First-principles data

[PBEsol] alpha-cristobalite SiO₂ (101) surface carrying 4.9 × 10¹⁴ single silanols/cm², band of the symmetric Ga-C stretch of CH3 bonded to Ga (one mode per cell) at the reacting site after the step Hf-O-H* + GaMe3 → Hf-O-GaMe2* + CH4 (earlier: HfCl4 binds at O-H and loses Cl as HCl, then H2O replaces the grafted group's Cl with OH, releasing HCl (three times)), 1.6 nm² cell (remark: such values missed their lab check in r2SCAN+rVV10; the product may have lower forms): harmonic frequency = 535 cm⁻¹